Simulation summary

We ran LAK on a neutral Si interstitial in Pt4GeSi3 (Pmc21) (32-atom cell, from the pure elements) (remark: doubtful: it includes the strain energy of another functional's geometry) and found that its defect formation energy is 4.60 eV.

When a neutral Al vacancy in B82-Zr2Al (P63/mmc) (36-atom cell, Zr-rich) is calculated with PBEsol, the defect formation energy is 1.97 eV.

When a neutral sulfur-on-selenium antisite (site 1 of 3) in Sn₂SSe₃ (P3m1) (24-atom cell, from the pure elements) is calculated with LDA (remark: doubtful: it includes the strain energy of another functional's geometry), the defect formation energy is -0.25 eV.

When a neutral Ge vacancy in β-Ge3N4 (P63/m) (28-atom cell, Ge-rich) is calculated with SevenNet-0 (machine-learned potential), the defect formation energy is 8.53 eV.